We ran HSE06 on ordered Ba₀.₅Sr₁.₅GaNbO₆ (space group P4/nmm, #129) and found that its calculated electronic band gap Eg with SOC included is 4.78 eV.
We ran HSE06 on Mg3Zn5Mo8O31(O2) (space group Pm) and found that its calculated electronic band gap Eg with SOC included is 4.58 eV.